crystal	case	method	remark	infrared intensity (per cell, field normal to the surface) [km/mol]
NH<sub>2</sub>/NH-terminated β-Si<sub>3</sub>N<sub>4</sub>(0001) (6.0 NH<sub>2</sub> nm⁻², 6.0 NH nm⁻²)	band of the N-H stretch of hydrogen-bonded NH bonded to two Si (one mode per cell) at the reacting site after the step N-H* + B2H6 → N-B2H5* + H2, in-plane cell area of 1.5 nm²	r²SCAN+rVV10	not checked against measurements; the product may have lower forms	19
(101) surface of α-cristobalite SiO<sub>2</sub> with 4.9 Q³ silanols/nm²	band of the umbrella of CH3 bonded to N (6 modes per cell) at the reacting site before the step O-Mo(NMe2)3* → O-MoH(NMe2)2* + MeN=CH2 (earlier: Mo(NMe2)4 binds at O-H and loses NMe2 as HNMe2), in-plane cell area of 1.6 nm²	rev-vdW-DF2	not checked against measurements	1.5
Si(111), with one OH on each top Si atom	band of the Si-O stretch of OH bonded to Hf and Si (2 modes per cell) at the reacting site after the step O-H* + HfCl4 → O-HfCl3* + HCl, 1.2 nm² cell	PBEsol	not checked against measurements; an idealized termination; the product may have lower forms	24
OH-terminated amorphous InGaZnO<sub>4</sub> (6.9 OH nm⁻²)	band of the O-H stretch of OH bonded to Al and In (one mode per cell) at the reacting site after the step O-H* + O-AlCl2* → (O)2AlCl* + HCl (earlier: AlCl3 monomer binds at O-H and loses Cl as HCl), in-plane cell area of 1.2 nm²	PBEsol	not checked against measurements; one small patch, and a learned potential made the glass; other bonds also changed, which the equation doesn't show; the product may have lower forms	9.4
clean Mo(110)	band of the bend of CH bonded to two C and two Mo (mixed with the C-C stretch of CH bonded to two C and Mo; the highest in wavenumber of 7 such; one mode per cell) at the reacting site after the step RuCp2 → Ru(C5H5)* + C5H5*, in-plane cell area of 1.1 nm²	r²SCAN+rVV10	not checked against measurements; the product may have lower forms	0.0
hydroxylated α-Al<sub>2</sub>O<sub>3</sub>(0001) with a bridging OH density of 15.3 nm⁻²	band of the bend of OH bonded to three Al (the higher in wavenumber of 2 such; one mode per cell) at the reacting site after the step O-SiMe3* + Al2Me6 → O-Al2Me5* + SiMe4 (earlier: SiMe3(NMe2) binds at O-H and loses NMe2 as HNMe2), in-plane cell area of 1.4 nm²	r²SCAN+rVV10	not checked against measurements; the product may have lower forms	26
hydroxylated m-HfO<sub>2</sub>(-111) (2.3 terminal OH and 2.3 μ-OH per nm²)	band of the Si-Cl stretch of Cl bonded to Si (mixed with the skeletal bend at Si bonded to three Cl and two O; one mode per cell) at the reacting site after the step O-H* + SiCl4 → O-SiCl3* + HCl, in-plane cell area of 1.3 nm²	r²SCAN+rVV10	not checked against measurements; the product may have lower forms	22
Ru(0001), with a quarter layer of O in hcp hollows (2×2)	band of the umbrella of CH3 bonded to C (mixed with the scissor of CH2 bonded to C and two Ru; 2 modes per cell) at the reacting site after the step ZnEt2 → ZnEt* + Et*, in-plane cell area of 1.0 nm²	PBEsol	not checked against measurements; the product may have lower forms	2.4